Calculated properties

CuPt-ordered In0.5Ga0.5As in #160 was studied in r²SCAN+rVV10, where its theoretical density equals 5.49 g/cc, its energy above the lowest-energy combination of other phases equals 34 meV atom⁻¹ and its cohesive energy equals 3.32 eV/atom.

Ni2ZnAl in #225 was studied in r²SCAN, where its theoretical density equals 7.48 g/cc, its energy above the lowest-energy combination of other phases equals 7 meV atom⁻¹, its cohesive energy equals 4.04 eV/atom and its DOS at the Fermi level equals 0.50 per eV per atom.

In the lab, AgZnPS4 (orthorhombic, Pna21) shows a density of 3.829 g/cm³ (calculated from X-ray cell). Within r²SCAN+rVV10, AgZnPS4 in #82 is found to have a theoretical density of 3.63 g/cc, an energy above the lowest-energy combination of other phases of 12 meV atom⁻¹ and a cohesive energy of 3.42 eV/atom.

Within r²SCAN, YGe2Si6O in #166 is found to have a theoretical density of 3.54 g/cc, an energy above the lowest-energy combination of other phases of 0 meV atom⁻¹ and a cohesive energy of 4.99 eV/atom.

Ti3BeB5 in R32 was studied in r²SCAN, where its theoretical density equals 4.30 g/cc, its energy above the lowest-energy combination of other phases equals 25 meV atom⁻¹, its cohesive energy equals 6.35 eV/atom and its DOS at the Fermi level equals 0.22 per eV per atom.

Ba2ScHfO6 in #225 was studied in r²SCAN, where its theoretical density equals 6.75 g/cc, its energy above the lowest-energy combination of other phases equals 48 meV atom⁻¹, its cohesive energy equals 6.50 eV/atom and its DOS at the Fermi level equals 0.44 per eV per atom.

Within r²SCAN, BeGa2O4 in #148 is found to have a theoretical density of 4.53 g/cc, an energy above the lowest-energy combination of other phases of 14 meV atom⁻¹ and a cohesive energy of 5.30 eV/atom.

KAg2SbS4 in #23 was studied in r²SCAN, where its theoretical density equals 4.09 g/cc and its cohesive energy equals 3.11 eV/atom.

Sr4Hf3O10 in #139 was studied in r²SCAN+rVV10, where its theoretical density equals 7.11 g/cc, its energy above the lowest-energy combination of other phases equals 33 meV atom⁻¹ and its cohesive energy equals 6.92 eV/atom.

Within r²SCAN, RbAg2Au3 in #191 is found to have a theoretical density of 11.26 g/cc, an energy above the lowest-energy combination of other phases of 41 meV atom⁻¹ and a DOS at the Fermi level of 0.25 per eV per atom.

Within PBEsol, InWN2 in #187 is found to have a theoretical density of 10.52 g/cc, an energy above the lowest-energy combination of other phases of 21 meV atom⁻¹ and a DOS at the Fermi level of 0.18 per eV per atom.

Within r²SCAN, Ti3Be7Si2 in #12 is found to have a theoretical density of 3.39 g/cc, a cohesive energy of 4.54 eV/atom and a DOS at the Fermi level of 0.213 per eV per atom.